Calculated properties

- Cr$_2$Ir$_5$Ni (space group I4/mmm): PET-OMat-S (machine-learned potential) lowest optical phonon frequency at Γ (imaginary shown as negative) 71.60 cm⁻¹
- CoN$_2$Ti (space group P3m1): PET-OMat-S (machine-learned potential) lowest optical phonon frequency at Γ (imaginary shown as negative) 128.6 cm⁻¹
- Pd$_6$Ta$_7$ (space group R-3m): MACE-MPA-0 (machine-learned potential) lowest optical phonon frequency at Γ (imaginary shown as negative) 50.01 cm⁻¹
- GeO$_5$Sc$_2$ (space group C2/c): DFT-PBEsol lowest optical phonon frequency at Γ (imaginary shown as negative) 92.18 cm⁻¹, mean electronic dielectric constant ε$_∞$ 3.991, direction-averaged n(0) 1.998
- PtSSe$_3$V (space group P3m1): rVV10 lowest optical phonon frequency at Γ (imaginary shown as negative) 34.10 cm⁻¹
- Mn$_2$U (space group Cmcm): PET-OMat-S (machine-learned potential) (remark: doubtful: it relaxed to a cell whose proportions differ from the given one's by over 8%) lowest optical phonon frequency at Γ (imaginary shown as negative) 25.83 cm⁻¹
- rubidium lead triiodide (RbPbI$_3$) (space group R-3c): DFT-PBEsol lowest optical phonon frequency at Γ (imaginary shown as negative) -29.26 cm⁻¹
- LaOs2Ge2 (space group I4/mmm): MACE-MPA-0 (machine-learned potential) lowest optical phonon frequency at Γ (imaginary shown as negative) 70.08 cm⁻¹
- tin(IV) sulfide (SnS$_2$), sheet, +2.4% biaxial strain in its plane: DFT-PBEsol lowest optical phonon frequency at Γ (imaginary shown as negative) 191.0 cm⁻¹
- Pb2CdSnS4 (space group P4mm): DFT-PBEsol lowest optical phonon frequency at Γ (imaginary shown as negative) -38.31 cm⁻¹
- F$_2$HLi (space group R-3m), +3% biaxial strain in the (11-20) plane: DFT-PBEsol lowest optical phonon frequency at Γ (imaginary shown as negative) 140.1 cm⁻¹, mean electronic dielectric constant ε$_∞$ 1.921, direction-averaged n(0) 1.386 [lab value: unstrained F2HLi (R-3m): refractive index = 1.408 (at 589 nm, greatest principal value)]
- Al$_3$Cu$_5$ (space group P3m1): EAM (force field) lowest optical phonon frequency at Γ (imaginary shown as negative) 33.42 cm⁻¹
- palladium monotelluride (PdTe) (space group Fm-3m), +1% biaxial strain in the (001) plane: DFT-PBEsol lowest optical phonon frequency at Γ (imaginary shown as negative) 132.8 cm⁻¹
- Cd$_2$In$_3$MnS$_8$ (space group R-3m): SevenNet-l3i5 (machine-learned potential) lowest optical phonon frequency at Γ (imaginary shown as negative) 42.88 cm⁻¹
- Ga$_4$InIrLa (space group P4/mmm): SevenNet-l3i5 (machine-learned potential) lowest optical phonon frequency at Γ (imaginary shown as negative) 32.70 cm⁻¹
- Ge$_3$S$_2$Se$_3$Sn$_2$ (space group R3m): PET-OMat-S (machine-learned potential) lowest optical phonon frequency at Γ (imaginary shown as negative) 36.10 cm⁻¹
- β-beryllia: DFT-PBEsol lowest optical phonon frequency at Γ (imaginary shown as negative) 181.3 cm⁻¹, mean electronic dielectric constant ε$_∞$ 3.045, direction-averaged n(0) 1.745, birefringence (n$_e$ − n$_o$) -0.016 [lab value: BeO (P63mc): refractive index = 1.724 (at 589 nm); BeO (bromellite, P63mc): size of the birefringence = 0.015 (at 589 nm); BeO (wurtzite, P63mc): electronic permittivity = 2.95]
- Al$_2$NiRu (space group P4/mmm): HSE12 lowest optical phonon frequency at Γ (imaginary shown as negative) 164.5 cm⁻¹
- Al$_4$Co$_2$Ir$_3$Rh (space group Amm2): MACE-MPA-0 (machine-learned potential) lowest optical phonon frequency at Γ (imaginary shown as negative) 69.39 cm⁻¹
- B$_2$O$_6$PbZr (space group R-3): DFT-PBEsol lowest optical phonon frequency at Γ (imaginary shown as negative) 79.38 cm⁻¹, mean electronic dielectric constant ε$_∞$ 4.322, direction-averaged n(0) 2.079, birefringence (n$_e$ − n$_o$) -0.118
- BaOSe$_2$Si (space group P2$_1$2$_1$2$_1$): DFT-PBEsol lowest optical phonon frequency at Γ (imaginary shown as negative) 35.26 cm⁻¹
- C$_5$H$_{10}$N$_2$Te$_2$ (space group C2/c): rVV10 lowest optical phonon frequency at Γ (imaginary shown as negative) 21.27 cm⁻¹
- Al$_3$Co$_2$Cu$_2$Pt (space group Pmm2): MACE-MPA-0 (machine-learned potential) lowest optical phonon frequency at Γ (imaginary shown as negative) 37.02 cm⁻¹
- SiSn (space group F-43m), -0.75% biaxial strain in the (111) plane: DFT-PBEsol lowest optical phonon frequency at Γ (imaginary shown as negative) 346.9 cm⁻¹
- MgO$_8$W$_2$Zn (space group P2): CHGNet 0.3.0 (machine-learned potential) lowest optical phonon frequency at Γ (imaginary shown as negative) 74.18 cm⁻¹
- AuHfIr (space group Cmcm): DFT-PBEsol lowest optical phonon frequency at Γ (imaginary shown as negative) 48.37 cm⁻¹
- C18H12Br4 (space group P-1), at 4 GPa: rVV10 lowest optical phonon frequency at Γ (imaginary shown as negative) 48.11 cm⁻¹
- Mo$_4$Ta$_3$ (space group R3m): EAM (force field) lowest optical phonon frequency at Γ (imaginary shown as negative) 108.3 cm⁻¹
- RbLuO2 (space group R-3m): DFT-PBEsol lowest optical phonon frequency at Γ (imaginary shown as negative) 70.22 cm⁻¹, mean electronic dielectric constant ε$_∞$ 3.885, direction-averaged n(0) 1.971, birefringence (n$_e$ − n$_o$) -0.112
- IrRu$_7$ (space group P4/mmm): DFT-PBEsol lowest optical phonon frequency at Γ (imaginary shown as negative) -207.5 cm⁻¹
- Ca$_2$O$_6$ScTa (space group P4/mmm): MACE-MPA-0 (machine-learned potential) lowest optical phonon frequency at Γ (imaginary shown as negative) -133.8 cm⁻¹
- In4AlSb5 (space group R-3m): PET-MAD-S 1.6 (machine-learned potential) lowest optical phonon frequency at Γ (imaginary shown as negative) 37.26 cm⁻¹